Calculated properties

YGa$_{7}$Al$_{24}$N$_{32}$ in Cm, monoclinic; r²SCANh; enthalpy of formation: -1.42 eV per atom
Sr$_{2}$Zn$_{5}$Si$_{3}$ in P4mm, tetragonal; r²SCAN; enthalpy of formation: -0.36 eV per atom
Hf10In3Sb3 in Fmm2; r²SCAN+rVV10; enthalpy of formation: -0.45 eV per atom
PbYCuS$_{3}$ in Pnma, orthorhombic; r²SCAN; enthalpy of formation: -1.31 eV per atom
La$_{16}$CoO$_{16}$Se$_{3}$S$_{8}$ in Cm, monoclinic; r²SCAN; enthalpy of formation: -3.08 eV per atom
Rb$_{2}$CdGeSe$_{4}$ in I$\bar{4}$2m, tetragonal; r²SCAN; enthalpy of formation: -0.96 eV per atom
LaGaTe2 in P21/m; r²SCAN; enthalpy of formation: -1.25 eV per atom
Ir6Zn5Si in Immm; r²SCAN; enthalpy of formation: -0.34 eV per atom
ZnGa$_{2}$GeN$_{4}$ in I$\bar{4}$2m, tetragonal; r²SCAN+rVV10; enthalpy of formation: -0.55 eV per atom
β-CrPO$_{4}$; r²SCAN+U; enthalpy of formation: -2.47 eV per atom
MgSc2S4 in Fd-3m; r²SCAN+rVV10; enthalpy of formation: -2.07 eV per atom
HfTa$_{4}$C$_{5}$ in I4/m, tetragonal; r²SCAN; enthalpy of formation: -0.78 eV per atom